formula; symmetry; case; method; displacement of surface calcium atoms away from the middle of the slab [Å]; displacement of surface zinc atoms away from the middle of the slab [Å]; displacement of surface oxygen atoms away from the middle of the slab [Å]; displacement of surface sulfur atoms away from the middle of the slab [Å]
calcium zinc oxysulfide (11-20); P6_3mc; outermost layer CaZnOS, subsurface CaZnOS; r²SCAN; -0.14; -0.41; -0.26; 0.15